Computed values

We ran vdW-DF3-opt1 on Al1 In5 P3 Sb3 (space group Amm2) (uniaxially strained by +2.4% along [010]) and found that its N(E) within ~0.4 eV of E_F is 0.393 states/eV per atom.
As measured, Ni1 Si1 (Pnma) has a refractive index of 2.599 (at 619.9 nm, polycrystalline film). When Ni1 Si1 (space group Pmmn) (sheared by +2.25% between the [001] and [010] axes) is calculated with optPBE-vdW, the reflectance at 589 nm is 55.62 %, the refractive index at 589 nm is 3.323, the imaginary part of the refractive index at 589 nm is 3.356, the refractive index at 193 nm is 1.521 and the imaginary part of the refractive index at 193 nm is 2.713.
We ran DFT-LDA on Pd2MnGa (space group Fm-3m) (on the lattice of Co2MnGa) and found that its magnetic moment per atom is 0.90 Bohr magnetons per atom.
When Fe5 Pd2 Rh1 (space group I4/mmm) is calculated with DFT (r2SCAN), the computed energy gap is 0.00 eV.